r2SCAN predicts that the Cl_Se–Li_Zn center in SeZn (charge 0, C3v symmetry, local vibrational mode: the 2nd highest of 2) has a KE(defect Li)/KE(mode) of 0.90, a fraction of the mode's kinetic energy on a Cl atom 2.45 Å from the defect's Li atom of 0.03 and a vibration angle of the defect's Li atom from a ⟨111⟩ direction of 0 deg.
r2SCAN predicts that an O atom (bonded to 3 In; 3.52 Å from the defect) at an O vacancy (charge 0; the missing O was bonded to 3 In and 1 Ga; nearest metals Ga at 1.7 Å, In at 1.9 Å, In at 2.4 Å, In at 2.9 Å and In at 3.5 Å) in amorphous phase of In-Ga-Zn-O with 10:1:1 cation stoichiometry (remark: such values missed their lab check; a learned potential made the glass) has a NQCC C_Q for ¹⁷O of 5.25 MHz and a quadrupolar asymmetry of 0.17.
RPBE on rescaled r2SCAN geometries (VASP) gives Mg_Au at the (111) CTB in Au [Fm-3m] (remark: not checked against measurements) a segregation energy at the site closest to the fault plane (negative = bound) of -0.006 eV and an E_seg at the most stable site near the fault, negative for binding of -0.007 eV.
r2SCAN+rVV10 predicts that the reaction MoCl5 → MoCl4* + Cl* (dissociative adsorption) on bare Ir(111) (1.02 nm² cell) (remark: not checked against measurements) has an E_ads of the unreacted molecule (negative = bound) of -4.16 eV, a reaction energy with the separated reactants as the zero of energy, to the product of -4.40 eV and a reaction energy at the most stable site found, from separated reactants to product of -4.46 eV.
PBEsol (partly with r2SCAN force constants) + T-matrix and Boltzmann transport gives Co_C in diamond (C) (q = -2, 3 unpaired spins, without phonon-carrier scattering) (remark: the same calculation in r2SCAN missed its lab check on dopants that give free carriers; leaves out scattering by the defect's spin or reorientation; from a small supercell, whose images affect the defect strongly) a defect concentration giving ΔκL/κL,0 = −10% at 300 K of 1.4e+18 cm^-3 and a defect concentration giving ΔκL/κL,0 = −50% at 300 K of 2.2e+19 cm^-3.
binary-encounter-Bethe (BEB) theory on G0W0 levels//ωB97X-D3(BJ) gives gaseous ZnMe(OAc) (name: (acetato)(methyl)zinc) (remark: not checked against measurements) an electron energy at which the ionization cross section peaks of 92 eV.
rev-vdW-DF2 gives subsurface interstitial N under the Mo(111) surface (the most weakly bound atom of an adsorbed layer of 5.8 N atoms/nm² (3 per cell), with the others left on the surface, most stable site up to 2.15 Å deep) a N vibrational frequency (lowest of three modes, frozen lattice) of 420 cm-1, a median of the three nitrogen vibration frequencies in the rigid-lattice approximation of 518 cm-1 and a highest of the three vibrational frequencies of N (host atoms fixed) of 656 cm-1.
LAK on r2SCAN geometries gives an O atom (bonded to 2 In and 2 Zn; 2.51 Å from the defect) at interstitial H (charge -1; as H on metal; nearest metals Zn at 1.8 Å, In at 1.9 Å, Ga at 2.6 Å, Ga at 3.0 Å and In at 3.0 Å) in amorphous phase of In-Ga-Zn-O with 3:2:1 cation stoichiometry (remark: such values missed their lab check; a learned potential made the glass; usually not the lowest form at this charge) a NQCC C_Q for ¹⁷O of -2.34 MHz.
PBEsol on r2SCAN geometries predicts that a PKA on the O sublattice of GaInO4Zn (layered, Ga/Zn-ordered structure, axes b < a < c, bonded to 1 Ga and 3 In, 182-atom cell at 0 K, kicked along [-1 0.76 0.51], 20° from pointing at a bonded neighbour, on a line that passes 0.8 Å from the In atom 2.1 Å ahead, one trajectory after a recoil of 29.7 eV) (remark: not checked against measurements; may be off, as a trajectory didn't conserve energy well; may depend on the k-points and the cell's size) has a maximum potential energy along the trajectory relative to the perfect crystal of 17.73 eV.
r2SCAN+rVV10 predicts that the ligand transfer F* + TiCl4 → Cl* + TiFCl3, which hands Cl to a top Al atom (originally bonded to 5 F; already with 1 Cl in place of as many F) on (01-12) surface of α-AlF3 at its pentacoordinate site (surface area of 1.92 nm² per cell) (remark: other bonds change too; the ligand ends on another atom) has a Cl-Al distance after reaction between the atoms meant to be bonded of 3.67 Å.
PBE0-D3(BJ)//ωB97X-D3(BJ) predicts that the gas-phase dissociative ionization e⁻ + PdCl2(cod) → PdCl2⁺ + cod + 2 e⁻ (cod: 1,5-cyclooctadiene) (remark: not checked against measurements) has a thermodynamic energy threshold E_thr at 0 K of 13.04 eV.
r2SCAN+rVV10 gives Sn-doped m-Hf0.5Zr0.5O2 (P21/c), 6.25 cat% Sn (film constrained in plane to the (111) net of the polar phase, biaxially strained by -2%, own lowest-energy orientation, alloy modeled by one Hf15Zr15Sn2O64 SQS) (remark: the monoclinic phase is strongly distorted) an effective coordination number of O of 3.2 and a mean O bond length of 2.116 Å.